Computed values

- ScMgGe [Pnma, no. 62]: DFT (r2SCAN) net moment 0.15 μB per atom
- FeP₅O₁₅ [P2₁/m, no. 11]: r2SCAN+U+rVV10 net moment 0.33 μB per atom
- C₇H₁₂ClCuN₅O₆ [P-1, no. 2]: r2SCAN+rVV10 net moment 0.03 μB per atom
- CsK6O2 [P-31m]: r2SCAN+rVV10 net moment 0.06 μB per atom
- GdBi₃O₄Br₄ [P4mm, no. 99]: r2SCAN+rVV10 net moment 0.00 μB per atom
- AgSiTeO₆ [C2/c, no. 15]: DFT (r2SCAN) net moment 0.00 μB per atom
- Pd3Pt3In [P63/m]: DFT (r2SCAN) net moment 0.12 μB per atom
- V2FeRu [P4/mmm]: DFT (r2SCAN) net moment 0.30 μB per atom